We ran RPBE on rhombohedral Ge1 Mg2 O6 Ti1 (R3) (remark: doubtful: it includes the strain energy of another functional's geometry) and found that its energy of mixing from MgGeO3 and MgTiO3 in the R-3 structure is 23.38 meV/atom.